Computed values

r2SCAN+rVV10 run on MoIn₁₆Al₁₅Sb₃₁Te (space group Cm) finished: theoretical density = 5.08 g/cc, ΔE vs. competing phases = 54 meV atom⁻¹, atomisation energy per atom = 3.20 eV/atom, DOS at E_F = 0.00 per eV per atom
r²SCAN run on ZnAl₃GeN₅ (space group P1) finished: theoretical density = 4.45 g/cc, ΔE vs. competing phases = 39 meV atom⁻¹, atomisation energy per atom = 5.08 eV/atom
r²SCAN run on PdTi8As4Te8 (space group R3m) finished: theoretical density = 5.95 g/cc, ΔE vs. competing phases = 53 meV atom⁻¹, atomisation energy per atom = 4.23 eV/atom, DOS at E_F = 0.43 per eV per atom
LDA run on TiPt₅Si (space group P4/mmm) finished: theoretical density = 16.94 g/cc, ΔE vs. competing phases = -28 meV atom⁻¹, DOS at E_F = 0.19 per eV per atom
r²SCAN run on PtTlPb (space group F-43m) finished: theoretical density = 13.39 g/cc, ΔE vs. competing phases = 10 meV atom⁻¹, atomisation energy per atom = 3.72 eV/atom, DOS at E_F = 0.38 per eV per atom
r²SCAN run on Zr₂NS₂ (space group P3̄m1) finished: theoretical density = 4.69 g/cc, atomisation energy per atom = 6.17 eV/atom, DOS at E_F = 0.236 per eV per atom
r2SCAN+rVV10 run on NaGaAlF₇ (space group Cmcm), non-spin-polarized finished: theoretical density = 4.15 g/cc, atomisation energy per atom = 4.64 eV/atom
r2SCAN+rVV10 run on zinc metaarsenite (space group P4₂/mbc) finished: theoretical density = 4.73 g/cc, ΔE vs. competing phases = 15 meV atom⁻¹, atomisation energy per atom = 4.14 eV/atom; vs measured: ZnAs2O4 (leiteite, P21/c): density 4.62 g/cm³ (single crystal)
r²SCAN run on TiV₂Tc₃ (space group P3̄m1) finished: theoretical density = 8.79 g/cc, ΔE vs. competing phases = 4 meV atom⁻¹, atomisation energy per atom = 5.96 eV/atom, DOS at E_F = 0.65 per eV per atom
r²SCAN run on CsYIr4Si4 (space group P4/mmm) finished: theoretical density = 8.98 g/cc, ΔE vs. competing phases = 42 meV atom⁻¹, atomisation energy per atom = 6.04 eV/atom, DOS at E_F = 0.35 per eV per atom
GGA-PBEsol run on LaAc₂GaN₃ (space group P2₁) finished: theoretical density = 8.60 g/cc, ΔE vs. competing phases = 10 meV atom⁻¹, DOS at E_F = 0.06 per eV per atom
r²SCAN run on CaEu₂Ag₂ (space group R3̄) finished: theoretical density = 6.06 g/cc, ΔE vs. competing phases = 4 meV atom⁻¹, atomisation energy per atom = 2.69 eV/atom, DOS at E_F = 0.78 per eV per atom
r²SCAN run on Mg₃Ni₂ (space group P2₁/m) finished: theoretical density = 3.92 g/cc, ΔE vs. competing phases = 97 meV atom⁻¹, atomisation energy per atom = 2.92 eV/atom, DOS at E_F = 0.49 per eV per atom
r2SCAN+rVV10 run on KLaHf₂S₆ (space group Pmc2₁) finished: theoretical density = 5.22 g/cc, ΔE vs. competing phases = 26 meV atom⁻¹, atomisation energy per atom = 5.68 eV/atom
GGA-PBEsol run on Sc5Al3 (space group P63/mcm) finished: theoretical density = 2.98 g/cc, ΔE vs. competing phases = 80 meV atom⁻¹, DOS at E_F = 1.51 per eV per atom
r²SCAN run on Ba₁₆HfOsW₆O₄₀ (space group P1) finished: theoretical density = 7.21 g/cc, ΔE vs. competing phases = 18 meV atom⁻¹, atomisation energy per atom = 6.13 eV/atom